Within MS2, hexagonal W$_5$Mo$_2$N$_7$ (No. 187) is found to have a density of states within about 0.4 eV of the Fermi level of 0.528 states/eV per atom.
Within DFT-PBE, tetragonal Co$_3$Ag (No. 139) (spin polarisation off) is found to have a density of states within about 0.4 eV of the Fermi level of 2.454 states/eV per atom and an energy relative to the ferromagnetic start of 303.2 meV per Co atom.
Within LAK, monoclinic Be$_2$NiInAl$_2$ (No. 6) (at 12 GPa) is found to have a density of states within about 0.4 eV of the Fermi level of 0.291 states/eV per atom.
Within DFT-PBE, Ni4GeSi (C2/m) is found to have a density of states within about 0.4 eV of the Fermi level of 0.547 states/eV per atom.
Within DFT (LDA), trigonal Nb$_2$W$_2$S$_7$Se (No. 156) (uniaxial strain ε = -3% along [1$\bar{1}$00]) is found to have a density of states within about 0.4 eV of the Fermi level of 0.363 states/eV per atom.
Within DFT-PBEsol, cubic ThB$_{12}$ (No. 225) (at 5 GPa) is found to have a density of states within about 0.4 eV of the Fermi level of 0.127 states/eV per atom.
orthorhombic MnB$_4$ (No. 71) (spin polarisation off) was studied in DFT-PBE, where its density of states within about 0.4 eV of the Fermi level equals 0.305 states/eV per atom.
Within DFT-PBEsol, monoclinic Al6 Co1 Cu4 Ir1 (P2/m) (at p = 4 GPa) is found to have a density of states within about 0.4 eV of the Fermi level of 0.342 states/eV per atom.
Within DFT-r2SCAN, Si8Ge7C (F-43m) is found to have a density of states within about 0.4 eV of the Fermi level of 0.067 states/eV per atom.
AlBP2 (P-6m2) (at 1.5 GPa) was studied in DFT (LDA), where its density of states within about 0.4 eV of the Fermi level equals 0.292 states/eV per atom.
hexagonal Mo$_4$AlC$_3$ (No. 194) (at the lattice parameters of Nb$_4$AlC$_3$) was studied in DFT-PBEsol, where its density of states within about 0.4 eV of the Fermi level equals 0.641 states/eV per atom.
Within DFT-PBE, cubic SnOSe (No. 198) (remark: doubtful) is found to have a density of states within about 0.4 eV of the Fermi level of 0.066 states/eV per atom.
Within r²SCAN+rVV10, L12 Fe3Al (Pm-3m) (no spin) is found to have a density of states within about 0.4 eV of the Fermi level of 2.189 states/eV per atom.
Within DFT-r2SCAN, ZrTa2C3 (P-3m1) (+1.2% biaxial strain in the (0001) plane) is found to have a density of states within about 0.4 eV of the Fermi level of 0.266 states/eV per atom, an energy relative to the unstrained cell of 5.888 meV/atom and a mean in-plane stress, positive in tension of 6.837 GPa.
Within DFT-PBE, orthorhombic CsNaCd$_8$Bi$_6$ (No. 47) (ε$_{biax}$ = +1.5% in the (001) plane) is found to have a density of states within about 0.4 eV of the Fermi level of 0.292 states/eV per atom and a mean in-plane stress, positive in tension of 0.183 GPa.
Within DFT-PBEsol, monoclinic ordered CoGe$_{0.25}$Si$_{0.75}$ (No. 4) (uniaxial strain ε = +3.6% along [010]) is found to have a density of states within about 0.4 eV of the Fermi level of 0.536 states/eV per atom, an energy relative to the unstrained cell of 9.317 meV/atom and a uniaxial stress, positive in tension of 7.390 GPa.